{"compound": "orthorhombic CoInZrS₃", "space_group": "Cmcm", "method": "r2SCAN", "ΔH_f [eV per atom]": -1.08}
{"compound": "orthorhombic ordered K₁.₅Na₁.₅NO₄", "space_group": "Pbcn", "method": "r2SCAN", "electron effective mass [m_e]": 0.52}
{"compound": "ScMoB4", "space_group": "P6/mmm", "method": "r2SCAN", "magnitude of the Mo quadrupole coupling constant [MHz]": 1.11, "highest NQR transition frequency for Mo [MHz]": 0.334, "principal component of the electric field gradient at the boron site [×10²¹ V/m²]": 0.25, "B-site field-gradient asymmetry parameter": 0.00, "magnitude of the B quadrupole coupling constant [MHz]": 0.247, "highest NQR transition frequency for B [MHz]": 0.123}
{"compound": "BaSrRhAs", "space_group": "Amm2", "method": "r²SCAN+rVV10", "mean Ba Bader volume [Å3]": 28.6, "mean Sr Bader volume [Å3]": 20.8, "mean Rh Bader volume [Å3]": 30.0, "mean As Bader volume [Å3]": 31.8}
{"compound": "monoclinic Rb₂Ge₂S₅", "space_group": "C2/c", "method": "r²SCAN+SOC", "valence-band spin splitting [meV]": 0.00, "linear spin-splitting coefficient for holes [eV Å]": 0.00, "conduction band spin-splitting energy [meV]": 0.00, "conduction band spin splitting parameter α_c [eV Å]": 0.00}
{"compound": "monoclinic Tl₃CaPu₂Te₆", "space_group": "C2/m", "method": "r²SCAN+rVV10", "ΔH_f [eV per atom]": -1.05}
{"compound": "orthorhombic BaPdBi₂", "space_group": "Cmmm", "method": "r²SCAN+rVV10", "mean Ba Bader volume [Å3]": 28.3, "mean Pd Bader volume [Å3]": 24.6, "mean Bi Bader volume [Å3]": 34.7}
{"compound": "cubic NiCuZnGa", "space_group": "F4̄3m", "method": "r2SCAN", "elastic stiffness constant C11 [GPa]": 170, "elastic stiffness constant C12 [GPa]": 147, "elastic stiffness constant C44 [GPa]": 100}
{"compound": "tetragonal Rb₄GaCl₅", "space_group": "I4", "method": "r²SCAN+rVV10 shifted to the HSE06 gap", "zero-frequency electronic refractive index": 1.67, "clamped-ion dielectric permittivity ε(∞)": 2.78, "n at 589 nm": 1.70, "Δn (long-wavelength limit)": 0.009, "589 nm birefringence": 0.011, "ν_d": 27}
{"compound": "orthorhombic YNb₄N₆", "space_group": "Cmcm", "method": "HSE06", "calculated band gap [eV]": 0.00}
{"compound": "orthorhombic Cs₃AuSi₄", "space_group": "Pmmn", "method": "r2SCAN", "electron effective mass along c [m_e]": 0.36, "effective electron mass in the b direction [m_e]": 1.0, "a-axis electron effective mass [m_e]": 1.0}
{"compound": "monoclinic SiP2O7", "space_group": "P21/c", "method": "r2SCAN", "electron effective mass [m_e]": 0.53}